Computed values

GaAl6P6Sb in Cm, In substituting for Al (site 4 of 6), 1 in 18 by PBEsol => substitution energy 0.71 eV
NdScO4 in Cm by PBEsol => mean atomic volume 12.1 Å^3/atom
Nb-Pd-In compound Nb₁₂Pd₃In in Pmmm by HSE06 => electronic DOS in a window of about ±0.4 eV centered on the Fermi energy 0.842 states/eV per atom
Hf2Au3Cu in P4mm, (110) surface, 4.9 Å film by PET-MAD-S 1.6 (machine-learned potential) => specific surface energy 1.34 J m⁻²
barium lanthanum aluminum germanide BaLaAl₂Ge₂ in P3̄m1, (112̄0) face, 4.3 Å slab by HSE06 => work function φ 3.54 eV
BeCu2Cl4 in I-42m, neutral Cl vacancy, 35-atom cell by r2SCAN => total spin magnetic moment of the cell 1 μ_B, max. atomic spin moment ms 0.147 μ_B
MnRu2Sn in Fm-3m, (110) surface, 6.5 Å film by r2SCAN+rVV10 (remark: not the ground state) => electronic DOS in a window of about ±0.2 eV centered on the Fermi energy 0.898 states/eV per atom, max. atomic spin moment ms 4.028 μ_B
Ta4Rh in I4/m, (110) surface, 10.1 Å film by r2SCAN => specific surface energy 3.53 J m⁻²